{"formula": "trigonal InRh12Sb10Se13(10-11) slab", "sg": "P3, no. 143", "xc": "r2SCAN", "remark": "on the SbSe5 side of (10−11), next to Rh", "DFT-r2SCAN energy of side-by-side H2 dissociation products [eV]": -0.74}
{"formula": "rhombohedral Ni2Cu3Al3(01-18) slab", "sg": "R-3m, no. 166", "xc": "r2SCAN", "remark": "on (01−18), next to Cu and Ni", "DFT-r2SCAN energy of side-by-side H2 dissociation products [eV]": -0.69}